Computed values

Within transition-state theory on optB88-vdW//r2SCAN+rVV10, the reaction O-[C5H13O2Si]* + MoO2Cl2 → O-MoOCl2(O[C5H13O2Si])* at a full inhibitor layer of trimethoxy(propyl)silane (bound by Si(nPr)(OMe)3 + H* → SiC5H13O2* + CH4O; 2.8 per nm²), less one molecule per cell, on amorphous SiO$_2$ surface with an OH density of 4.1 nm⁻² (at a gas pressure of 10 Pa, in a 1.45 nm² simulation cell) (remark: not checked against measurements; from a constrained structure, not a true saddle; one patch of a glass that a learned potential made; the slab has a lower form; the true top may be higher; with estimated vibrations) is found to have a log10 of the rate constant of the reaction from the adsorbed state in s⁻¹ (400 °C) of 2.2.